According to r2SCAN meta-GGA, Zr4Sb2O11 [C2/c] has a shear modulus of 67 GPa and a Young modulus of 170 GPa.
According to DFT (PBEsol), NbMoFeRu3ZnSn [P4/nmm] has a shear modulus of 94 GPa and a Young modulus of 250 GPa.
At the r2SCAN meta-GGA level, NbMnSi [Pnma] shows a shear modulus of 122 GPa and a Young modulus of 301 GPa.
At the r2SCAN meta-GGA level, ZrTi2Co [P4/mmm] shows a shear modulus of 62 GPa and a Young modulus of 158 GPa.
According to r2SCAN meta-GGA, V2SiO4 [Fd-3m] has a shear modulus of 105 GPa and a Young modulus of 270 GPa.
At the r2SCAN meta-GGA level, LiBO2 [Cc] shows a shear modulus of 122 GPa and a Young modulus of 295 GPa.
According to r²SCAN+U, NiPdO3 [R-3] has a shear modulus of 85 GPa and a Young modulus of 222 GPa.
According to r2SCAN meta-GGA, Na2Be2Ni7ScAl12O36 [Pm] has a shear modulus of 120 GPa and a Young modulus of 300 GPa.